Computed values

B-Nb2O5 (C2/c, No. 15), Cd_Nb by r²SCAN → QTAIM charge of the Cd atom with the defect in the +3 charge state 1.42 e, QTAIM charge of the Cd atom with the defect in the +2 charge state 1.42 e, QTAIM charge of the Cd atom with the defect in the +1 charge state 1.42 e, QTAIM charge of the Cd atom with the defect in the -3 charge state 1.42 e